Calculated properties

- wurtzite ZnO (P63mc), Tc on Zn's site, charge +2, spin 1/2, about Cs symmetry, nucleus: Tc with 5 O at 1.84 to 2.15 Å, part of the defect and with the most spin: PBEsol on HSE06 geometries (remark: not checked against measurements; the ground state is unsure; the sign means little, as η is near 1) quadrupole coupling eQVzz/h of ⁹⁹Tc 62.5 MHz
- rutile TiO2 (P42/mnm), Tc on Ti's site, charge -1, spin 1, about D2h symmetry, nucleus: Tc with 6 O at 2.00 to 2.05 Å, part of the defect and with the most spin: r2SCAN on HSE06 geometries (remark: not checked against measurements) quadrupole coupling eQVzz/h of ⁹⁹Tc -17.0 MHz